DFT results

| Crystal | Space group | Theory | Result |
|---|---|---|---|
| BaV3O8 | P21/m | r2SCAN+U | Λ50 (r2SCAN+U phonon BTE, 300 K) 1.2 nm; relative weight of four-phonon processes in the scattering of heat-conducting phonons at room temperature (r2SCAN+U Boltzmann transport) 24.1 %; r2SCAN+U lattice thermal conductivity at room temperature for a grain size of 50 nm, normalized to the bulk value 93.8 % |
| LiNi3O4 | C2/m | r2SCAN+U | Λ50 (r2SCAN+U phonon BTE, 300 K) 45.6 nm; relative weight of four-phonon processes in the scattering of heat-conducting phonons at room temperature (r2SCAN+U Boltzmann transport) 8.6 % |
| MoO(PO4) | Cc | r2SCAN+U | Λ50 (r2SCAN+U phonon BTE, 300 K) 29.1 nm; relative weight of four-phonon processes in the scattering of heat-conducting phonons at room temperature (r2SCAN+U Boltzmann transport) 18.5 %; increase in κL for isotopically pure versus natural material at room temperature in r2SCAN+U 0.76 % |
| triclinic CuWO4 | P-1 | r2SCAN+U | Λ50 (r2SCAN+U phonon BTE, 300 K) 31.6 nm; relative weight of four-phonon processes in the scattering of heat-conducting phonons at room temperature (r2SCAN+U Boltzmann transport) 12.0 % |